Simulation summary

Crystal, Symmetry, System, Functional, Result
Sc2InN, "P63/mmc, #194", on the lattice of Y2InN, LAK, density of states N(E) averaged over approximately EF ± 0.2 eV 0.628 states/eV per atom
LaPd4Pt, "Cmmm, #65", -, DFT-r2SCAN, mean atomic volume 18 Å3/atom